{"formula": "In8Te2Se3S3", "sg": "Pm, monoclinic", "case": "H_i⁰ defect, supercell of 32 atoms", "xc": "N12", "remark": "doubtful: the moment doesn't fit the electron count, so bands are partly filled on this k-mesh", "net μ_spin per cell [Bohr magnetons]": 0.605, "largest atomic spin magnetic moment [Bohr magnetons]": 0.088}